Calculated properties

r2SCAN+rVV10//rev-vdW-DF2 run on the reaction Mo(CH2CHCH2)Cp(CO)2* → Mo(CH2CCH2)Cp(CO)2* + H* on Mo(321) precovered with 10.8 NH per nm², 1.67 nm² cell (remark: the same calculation in rev-vdW-DF2 missed its lab check on clean surfaces' barriers; the clean surface was searched harder than the layer; it binds differently on the clean surface) finished: energy of the transition state less that on the clean surface, both relative to the gas = 5.88 eV
rev-vdW-DF2 run on decomposition of CH₃OH* into CH₂OH* and H* over Ir(211) with MeCp preadsorbed at 1.6 × 10¹⁴ cm⁻², in-plane cell area 1.82 nm² (remark: this method missed its lab check on clean surfaces' barriers; the clean surface's cell may differ in width) finished: energy of the transition state less that on the clean surface, both relative to the gas = 0.26 eV
rev-vdW-DF2 run on the reaction Ru(C6H6)(tmm)* → Ru(C6H6)* + tmm* on Ru(0001) precovered with 7.5 NH per nm², 1.59 nm² cell, tmm: trimethylenemethane (remark: this method missed its lab check on clean surfaces' barriers; the layer has a lower arrangement that the search missed; the barrier may be too high, as the path starts above the reactants' lowest state; the clean surface's value is doubtful; it binds differently on the clean surface) finished: energy of the transition state less that on the clean surface, both relative to the gas = 1.16 eV
r2SCAN+rVV10//rev-vdW-DF2 run on the reaction Rh(CH2CHCH2)(CO)2* → Rh(CH2CHCH)(CO)2* + H* on Rh(211) precovered with 7.5 NH per nm², 1.07 nm² cell (remark: the same calculation in rev-vdW-DF2 missed its lab check on clean surfaces' barriers; the layer rearranges into a higher form than its reference, and a lower one may exist; the slab's lower magnetic state isn't used; it binds differently on the clean surface) finished: energy of the transition state less that on the clean surface, both relative to the gas = 2.86 eV